{"compound": "Zr(C2H5)Cl3···Zn(C2H5)Cl product complex formed by gas-phase ligand exchange between ZrCl4 and Zn(C2H5)2", "system": "spin multiplicity 1", "method": "ωB97X-D3(BJ)", "order of the additional chlorine-zinc bond between the two reacting species from Mayer analysis": 0.48, "Hirshfeld fragment charge (first reactant) [e]": -0.21}